According to DFT (r2SCAN), the monoclinic hafnium pyrovanadate(021) surface (C2) (remark: perhaps lowered by a distortion) has a surface energy of 0.9 J/m2.
According to DFT (r2SCAN), the monoclinic Cd$_8$Cu$_{16}$GeSi$_8$Te$_7$S$_{24}$(001) surface (Cm) has a surface energy of 0.4 J/m2.
At the DFT (r2SCAN) level, the orthorhombic Al$_2$SbO$_5$F(310) surface (Pnma) shows a surface energy of 1.3 J/m2.
At the DFT (r2SCAN) level, the cubic WScBaRbO$_6$(100) surface (F-43m) shows a surface energy of 1.1 J/m2.
At the r2SCAN+rVV10 level, the orthorhombic CdCs$_2$Se$_2$(010) surface (Ibam) shows a surface energy of 0.2 J/m2.
At the DFT (r2SCAN) level, the pyrochlore cadmium pyrotantalate(111) surface shows a surface energy of 1.4 J/m2.
At the DFT (r2SCAN) level, the (10-10) surface of ScAl9N10 (P3m1) (remark: may be polar) shows a surface energy of 2.4 J/m2.
According to DFT (r2SCAN), the orthorhombic VBaO$_3$Br(011) surface (Pnma) has a surface energy of 0.4 J/m2.
At the r2SCAN+rVV10 level, the tetragonal LaI$_2$F(130) surface (I4/m) shows a surface energy of 0.1 J/m2.
At the r2SCAN+rVV10 level, the tetragonal Ga$_3$Be$_2$Cu$_3$Te$_8$(110) surface (P-4) shows a surface energy of 0.5 J/m2.
At the DFT (PBEsol) level, the tetragonal Fe$_4$Ti$_2$GeSi(110) surface (P4/mmm) (spin polarisation off) shows a surface energy of 3.3 J/m2.
At the r2SCAN+rVV10 level, the orthorhombic TaNaCs$_2$Se$_4$(012) surface (Fddd) shows a surface energy of 0.2 J/m2.
According to DFT (r2SCAN), the monoclinic W$_2$SnHfY$_2$O$_{12}$(21-1) surface (P2) has a surface energy of 0.8 J/m2.
At the r2SCAN+rVV10 level, the triclinic Ta$_2$Zr$_4$BeBr$_{12}$(110) surface (P-1) shows a surface energy of 0.2 J/m2.
According to DFT (r2SCAN), the tetragonal V$_2$PaSi$_2$C(104) surface (I4/mmm) has a surface energy of 2.0 J/m2.
According to DFT (r2SCAN), the monoclinic zirconium pyroarsenate(001) surface (P2$_1$/c) has a surface energy of 0.8 J/m2.
At the DFT (r2SCAN) level, the orthorhombic NbTi$_2$ScZn$_2$O$_{10}$(102) surface (Pbcm) shows a surface energy of 0.9 J/m2.
According to DFT (PBEsol), the β-HfB$_2$O$_5$(11-1) surface has a surface energy of 1.1 J/m2.
According to DFT (r2SCAN), the (210) surface of Rb2Sn2O3 (I213) has a surface energy of 0.5 J/m2.
At the DFT (r2SCAN) level, the (100) surface of Ag3CdO4 (Pm-3n) (remark: perhaps lowered by a distortion) shows a surface energy of 0.8 J/m2.
At the r2SCAN+rVV10 level, the monoclinic HgAg$_2$GeTeSe$_3$(110) surface (Cm) shows a surface energy of 0.4 J/m2.
According to DFT (r2SCAN), the (130) surface of LuNi3B2 (Cmmm) (no spin) has a surface energy of 2.2 J/m2.
According to r2SCAN+rVV10, the orthorhombic In$_4$AsP$_3$(210) surface (Pmn2$_1$) has a surface energy of 0.7 J/m2.
According to DFT (r2SCAN), the monoclinic Nb$_2$Ca$_4$O$_9$(100) surface (P2$_1$/c) has a surface energy of 1.1 J/m2.